formula & space group & case & method & remark & result \\
\hline
SrCo4O8 & R-3m & - & HSE06 & the magnetic order is undecided & net magnetization 0.2 Bohr magnetons per atom \\
Nb$_{3}$Al & P6$_{3}$/mmc & (30$\bar{3}$1) surface & r2SCAN & - & surface energy γ 2.0 J m⁻² \\
W$_{2}$Mn$_{3}$Si & P6$_{3}$/mmc & - & r2SCAN & - & enthalpy of formation -0.1 eV/atom \\
Y$_{2}$Ge$_{2}$O$_{7}$ & P4$_{3}$2$_{1}$2 & - & G0W0 from r2SCAN & - & quasi-particle gap from single-shot GW 6.70 eV \\
SnGeO4 & Cmmm & (100) surface & r2SCAN+rVV10 & - & surface energy γ 1.6 J m⁻² \\
Sr2CaF6 & P-3m1 & - & HSE06 & - & calculated electronic band gap 9.0 eV \\
Ti$_{3}$Sn$_{2}$O$_{10}$ & Cmm2 & - & G0W0 from r2SCAN, before the exciton & - & one-shot GW bandgap before subtracting the exciton binding energy 3.59 eV \\
HgPo & Fm-3m & (311) surface & r2SCAN & - & work function φ 4.7 eV \\
Li$_{2}$PdGa & F$\bar{4}$3m & - & r2SCAN & - & net magnetization 0.0 Bohr magnetons per atom \\
Pb$_{2}$GeTe$_{2}$Se$_{2}$ & P2$_{1}$/m & (10$\bar{1}$) surface & r2SCAN+rVV10 & - & ionization energy 4.9 eV \\
D024 TiPd$_{3}$ & - & H$_{i}$ defect & r2SCAN & - & E$_{bind}$ (single H interstitial) -0.41 eV; volume change on inserting one H atom 3.2 Å^3; change in total cell magnetisation on addition of one hydrogen atom 0.00 Bohr magnetons \\
Cd$_{2}$GeSe$_{4}$ & I$\bar{4}$ & - & HSE06 & - & calculated minimum direct band gap 1.91 eV; calculated electronic band gap E$_{g}$ with SOC included 1.78 eV \\
CsGaS$_{2}$-mC16 & - & - & the study of doping limits (r2SCAN, against HSE06's band edges) & - & p-type doping limit relative to the valence band maximum 0.12 eV \\
SbS$_{2}$ & C2/m & - & r2SCAN & - & ε$_{elec}$ from r2SCAN 10.68 \\
LuPtGa$_{5}$ & P4/mmm & neutral Vac$_{Ga}$ defect & r2SCAN & - & total magnetic moment difference (cell with one vacancy minus perfect cell) 0.00 Bohr magnetons \\
ZnHfO$_{3}$ & R$\bar{3}$c & - & r2SCAN & - & net magnetization 0.0 Bohr magnetons per atom \\